DFT results

Pd2AuSi4 (R-3m), neutral antisite Pd on the Si sublattice (6-fold site), supercell size: 28 atoms
functional: AM05
N(E) within ~0.4 eV of EF: 0.353 states/eV per atom

LaIr4B4 (P42/n), Al incorporated on the B sublattice, 1 out of 16
functional: hybrid DFT (HSE06)
N(E) within ~0.4 eV of EF: 0.192 states/eV per atom